{"compound": "reaction TiF4* + Si* → TiF3* + SiF* on Si-terminated C54-TiSi2(111) precovered with 8.8 Si per nm²", "system": "1.36 nm² surface supercell", "method": "harmonic transition-state theory on optB88-vdW//rev-vdW-DF2", "remark": "the same calculation in rev-vdW-DF2 missed its lab check on clean surfaces' barriers; the barrier may be too low, as DFT didn't follow the whole path; DFT didn't follow the whole path", "log10(kf/s⁻¹) at 200 °C, per site at unit coverages": 9.7, "log10(kf/s⁻¹) at 300 °C, per site at unit coverages": 10.1, "log10(kf/s⁻¹) at 400 °C, per site at unit coverages": 10.4, "300 °C reverse rate constant per site at unit coverages, log10(k/s⁻¹)": 9.6}